First-principles data

Q: What does DD-PBE0 on HSE06 geometries give for a Ta-for-Al substitution (Ta_Al) in alpha-aluminum oxide (charge +1, spin 1/2, about C1 symmetry, nucleus: Al with 6 O at 1.85 to 1.98 Å, 3.59 Å from the atom with the most spin)?
A: The ²⁷Al quadrupolar coupling constant is 1.79 MHz and the spin-up minus spin-down electron count in the atom's Voronoi cell is 0.004 electrons.

Q: What does DD-PBE0 on HSE06 geometries give for a B–S defect pair (B_Al–S_N) in aluminum nitride (charge 0, spin 1/2, about Cs symmetry, nucleus: Al with 4 N at 1.86 to 1.90 Å, 4.81 Å from the atom with the most spin, mean of 2 alike) (remark: this charge is never the stable one)?
A: The ²⁷Al quadrupolar coupling constant is 2.28 MHz and the spin-up minus spin-down electron count in the atom's Voronoi cell is 0.005 electrons.